Simulation summary

Crystal & Case & Theory & Isotropic ¹³C hyperfine coupling a [MHz] & Axial ¹³C hyperfine coupling b (A∥ = a + 2b) [MHz] & Net spin on the atom (in its Voronoi cell) [electrons] \\
\hline
4H-silicon carbide & O$_{\mathrm{C}}$-F$_{\mathrm{i}}$ pair, 4H polytype, charge 0, spin 1/2, on the quasi-cubic site of C, about Cs symmetry, nucleus: C with 4 Si at 1.87 to 1.89 Å, 4.46 Å from the atom with the most spin, mean of 2 alike & DD-PBE0 on HSE06 geometries & 33.7 & 1.01 & 0.013 \\